Computed values

B1WC gives Cd2ZnSeTe2 (#119) (sheared by +2.4% between the [001] and [100] axes) (remark: doubtful: the k-mesh, or the interpolation on it, may be too coarse) a calculated bandgap energy of 1.4 eV.
M11 gives LiRuCl6 (#148) (remark: not the ground state) a maximum spin magnetic moment on a single atom of 2.547 μB.
HISS+SOC gives MgV3N (#221) a calculated bandgap energy of 0.0 eV.
r2SCAN meta-GGA gives Sc2B2AlN5 (R3m) (remark: without LO-TO splitting) a highest-frequency Γ mode without LO–TO splitting of 846 cm^-1.
r2SCAN meta-GGA gives InGa2P3 (#119) (biaxially strained by +1.5% in the (001) plane) a lattice parameter a of 4.010 Å, a cell parameter along the c axis of 16.65 Å, a D_calc of 4.306 g/cm³, a mean nearest-neighbor separation of 2.415 Å, a smallest first-neighbour distance of gallium of 2.391 Å and a distance from gallium to the furthest atom in its first coordination sphere of 2.398 Å.
HSE03+SOC gives Li2HgBr2I2 (#1) a volume of 34 Å³/atom.
DFT (PBEsol) gives Ta8Au (#139) a calculated bandgap energy of 0.0 eV.
r2SCAN meta-GGA predicts that tricobalt nitride (#182) has a volume of 10 Å³/atom.